Task: estimate the r2SCAN+rVV10 result for Nb7NiS16 in P2/m (remark: the magnetic order is undecided).
Answer: largest atomic moment 0.38 μB and magnetisation 0.00 T

Q: What does DFT (r2SCAN) give for SnCo4Ti4Sb3 in P-43m (remark: the magnetic order is undecided)?
A: The largest atomic moment is 0.16 μB, the magnetisation is 0.03 T, the size of the spin polarisation at Fermi level is 20 % and the lead of parallel spins over the best other order is 0.5 meV per magnetic atom.

Task: estimate the DFT (r2SCAN) result for NbFeCo3Te4 in Cm.
Answer: largest atomic moment 2.84 μB, magnetisation 0.00 T, size of the spin polarisation at Fermi level 0.00 % and lead of parallel spins over the best other order -56 meV per magnetic atom

Q: What does DFT (r2SCAN) give for Fe6Au2Si in I4/mmm?
A: The largest atomic moment is 3.14 μB, the magnetisation is 0.00 T, the size of the spin polarisation at Fermi level is 0.00 % and the lead of parallel spins over the best other order is -8 meV per magnetic atom.